Calculated properties

| formula | space group | case | functional | remark | highest phonon wavenumber at q = 0 (without LO–TO splitting) [cm-1] |
|---|---|---|---|---|---|
| HSY | No. 194 | - | PBEsol | without LO-TO splitting | 1224 |
| CN4Na4Si | No. 12 | - | r2SCAN | without LO-TO splitting | 1976 |
| CdF6Pb | No. 148 | - | PBEsol | without LO-TO splitting | 502 |
| CNRb | No. 59 | - | PBEsol | without LO-TO splitting | 2114 |
| AuNSr6 | No. 12 | - | PET-MAD-S 1.6 (machine-learned potential) | without LO-TO splitting | 277 |
| Al2NiRuTi2 | No. 187 | - | PET-OMat-S (machine-learned potential) | without LO-TO splitting | 360 |
| GaN3Sc2 | No. 12 | - | PBEsol | without LO-TO splitting | 681 |
| Mo2S7SeW2 | No. 156 | +1.5% biaxial strain parallel to (0001) | GFN1-xTB (tight binding) | doubtful: it relaxed to a cell whose proportions differ from the given one's by over 8%; without LO-TO splitting | 434 |
| Ca4Cs2KRbSb4 | No. 107 | - | r2SCAN | without LO-TO splitting | 225 |
| H6LuRh | No. 166 | - | LDA | without LO-TO splitting | 2007 |
| InMgPt | No. 216 | - | LDA | without LO-TO splitting | 239 |
| RbAg2CuS2 | I4/mmm | on the lattice of RbNa2CuS2 | PBEsol | without LO-TO splitting | 360 |